First-principles data

## adsorbate-free Ru(0001), surface Ru atom (bonded to H and 9 Ru; level with the adsorbate-free surface's top heavy atom; one of 2 alike) beside reacted B2H6 (split into B2H5 (on Ru) and H (on Ru)), coverage 0.99 × 10¹⁴ cm⁻²
r2SCAN ΔSCF on r2SCAN+rVV10 geometries results
remark: its lab check passed, but had no case like this; other products may be lower
binding energy of the Ru 3d5/2 photoemission line (zero at the Fermi level, calibrated using one measured line): 279.62 eV
Ru 3d5/2 BE shift from the substrate signal: -0.37 eV
Ru 3d5/2 initial-state shift vs. the substrate line: -0.29 eV
ΔBE_final(Ru 3d5/2) vs. substrate peak: -0.08 eV